Calculated properties

With r²SCAN, we obtain for the (110) surface of RhAl8 in I4/mmm (11.9 Å film) a surface energy of 1.14 J/m2.

With HISS, we obtain for the (110) orthorhombic palladium monogermanide surface (9.1 Å slab) (remark: doubtful: it includes the strain energy of another functional's geometry) a surface energy of 1.25 J/m2.

Calculations on the (0001) MgAg4Al2 surface in R-3m, No. 166 (13.9 Å slab) with WC (remark: doubtful: it includes the strain energy of another functional's geometry) yield a surface energy of 0.80 J/m2.

Calculations on the (110) KNaPdSe2 surface in Cmc21, No. 36 (14.3 Å slab) with HISS (remark: doubtful: it includes the strain energy of another functional's geometry) yield a surface energy of 0.91 J/m2.